{"compound": "AuInSn2", "space_group": "P4/mmm", "method": "r²SCAN", "density of states within about 0.2 eV of the Fermi level [states/eV per atom]": 0.361}